Computed values

2H-WS2 (P63/mmc) with Zr on 4.17% of the W sites (7.7×10²⁰ cm⁻³), bulk layered crystal, periodic array of neutral dopants, at the undoped r2SCAN+rVV10 lattice, no spin-orbit coupling by LAK on r²SCAN+rVV10 geometries (remark: not checked against measurements; its carriers just fill a band of the ordered array, and might be free in a random alloy) => energy of the lowest VBM-derived level in the doped crystal relative to the undoped VBM -0.753 eV, lowest-sublevel spectral weight of the split valence band edge E$_{v}$ 10 %, change in energy with doping of the next-to-lowest level arising from valence band edge splitting 0.145 eV, weight of the second-lowest split VBM level in the spectral function 88 %
diamond (Fd-3m) with In on 3.12% of the C sites (5.5×10²¹ cm⁻³), periodic array of neutral dopants, at the undoped r2SCAN lattice, no spin-orbit coupling by HSE06 on r²SCAN geometries (remark: not checked against measurements; its carriers are neither clearly free nor bound; the valence band edge is ill-defined) => energy of the lowest VBM-derived level in the doped crystal relative to the undoped VBM -1.250 eV, lowest-sublevel spectral weight of the split valence band edge E$_{v}$ 49 %, change in energy with doping of the next-to-lowest level arising from valence band edge splitting 1.664 eV, weight of the second-lowest split VBM level in the spectral function 40 %
heavily doped SiGe (F-43m) with 3.12% substitution of Si by Cd ([Cd] = 7.3×10²⁰ cm⁻³), ordered alloy, periodic array of neutral dopants, at the undoped r2SCAN lattice, no spin-orbit coupling by DFT-r2SCAN (remark: not checked against measurements; its carriers are neither clearly free nor bound; the valence band edge is ill-defined) => energy of the lowest VBM-derived level in the doped crystal relative to the undoped VBM -0.528 eV, lowest-sublevel spectral weight of the split valence band edge E$_{v}$ 29 %, change in energy with doping of the next-to-lowest level arising from valence band edge splitting 0.353 eV, weight of the second-lowest split VBM level in the spectral function 69 %
AlN:Se (P6_3mc, N_Se = 6.7×10²⁰ cm⁻³, substitutional on 1.39% of the N sublattice), periodic array of neutral dopants, at the undoped r2SCAN lattice, site symmetry m, no spin-orbit coupling by DFT-r2SCAN (remark: not checked against measurements) => doping-induced valence-band-edge shift ΔE$_{v}$ for the lowest split component (majority spin) -0.327 eV, spectral weight w of the lowest-lying sublevel of the majority-spin valence-band edge 9 %, dopant-induced shift ΔE of the second-lowest sublevel of the majority-spin valence-band edge 0.021 eV, 2nd-lowest E$_{v}$ sublevel spectral weight (majority spin) 76 %, doping-induced shift of the third-lowest level of the split top of the valence band, majority-spin 0.064 eV, spectral weight of the third-lowest level into which the valence band edge splits, majority spin 12 %
heavily doped GaAs (F-43m) with 3.12% substitution of Ga by Mn ([Mn] = 6.9×10²⁰ cm⁻³), periodic array of neutral dopants, at the undoped r2SCAN lattice, site symmetry -43m, no spin-orbit coupling by DFT-r2SCAN (remark: not checked against measurements) => doping-induced valence-band-edge shift ΔE$_{v}$ for the lowest split component (majority spin) -0.528 eV, spectral weight w of the lowest-lying sublevel of the majority-spin valence-band edge 18 %, dopant-induced shift ΔE of the second-lowest sublevel of the majority-spin valence-band edge 0.242 eV, 2nd-lowest E$_{v}$ sublevel spectral weight (majority spin) 80 %
GaP (F-43m) with Si on 6.25% of the P sites (1.5×10²¹ cm⁻³), periodic array of neutral dopants, at the undoped r2SCAN lattice, no spin-orbit coupling by TASK on r²SCAN geometries (remark: not checked against measurements) => energy of the lowest VBM-derived level in the doped crystal relative to the undoped VBM -0.823 eV, lowest-sublevel spectral weight of the split valence band edge E$_{v}$ 10 %, change in energy with doping of the next-to-lowest level arising from valence band edge splitting 0.289 eV, weight of the second-lowest split VBM level in the spectral function 88 %
GaN (P63mc) with Sb on 2.78% of the N sites (1.2×10²¹ cm⁻³), periodic array of neutral dopants, at the undoped r2SCAN lattice, no spin-orbit coupling by DFT-r2SCAN (remark: not checked against measurements) => energy of the lowest VBM-derived level in the doped crystal relative to the undoped VBM -0.154 eV, lowest-sublevel spectral weight of the split valence band edge E$_{v}$ 76 %, change in energy with doping of the next-to-lowest level arising from valence band edge splitting 1.137 eV, weight of the second-lowest split VBM level in the spectral function 17 %
Br-substituted In$_{2}$O$_{3}$ (Ia-3, 1.04% of O atoms replaced, dopant density 4.8×10²⁰ cm⁻³), periodic array of neutral dopants, at the undoped r2SCAN lattice, no spin-orbit coupling by DFT-r2SCAN (remark: not checked against measurements) => energy of the lowest VBM-derived level in the doped crystal relative to the undoped VBM -0.026 eV, lowest-sublevel spectral weight of the split valence band edge E$_{v}$ 82 %, change in energy with doping of the next-to-lowest level arising from valence band edge splitting 0.040 eV, weight of the second-lowest split VBM level in the spectral function 15 %
AlAs (F-43m) with 6.25% of the Al atoms replaced by Zn (1.4×10²¹ cm⁻³), periodic array of neutral dopants, at the undoped r2SCAN lattice, no spin-orbit coupling by LAK on r²SCAN geometries (remark: not checked against measurements) => energy of the lowest VBM-derived level in the doped crystal relative to the undoped VBM -0.593 eV, lowest-sublevel spectral weight of the split valence band edge E$_{v}$ 8 %, change in energy with doping of the next-to-lowest level arising from valence band edge splitting 0.188 eV, weight of the second-lowest split VBM level in the spectral function 90 %